Q: What does DFT (r2SCAN) give for Hf6 N1 in P-31m, no. 162?
A: The volume per atom is 19.6 Å3/atom.

Task: estimate the r2SCAN+rVV10 result for As3 K1 Zn4 in R-3m, no. 166.
Answer: total magnetic moment per atom 0.00 μB per atom

Task: estimate the r2SCAN+U result for Co2 O7 Rb5 in Cmce, no. 64.
Answer: K0 22 GPa, shear modulus 8 GPa and Young's modulus of elasticity 22 GPa

Task: estimate the DFT (r2SCAN) result for Ge1 In1 Li1 O4 in Imma, no. 74.
Answer: volume per atom 11.4 Å3/atom